{"compound": "pre-reaction complex of the gas-phase ligand exchange VCl₄ + Zn(C₂H₅)₂ → V(C₂H₅)Cl₃ + Zn(C₂H₅)Cl", "system": "total electron spin 1/2", "method": "ωB97X-D3(BJ)", "Zn-Cl internuclear distance for the bond formed in going from reactants to products [Å]": 3.06, "Mayer bond order (MBO) of the Zn–Cl bond created during the reaction": 0.05}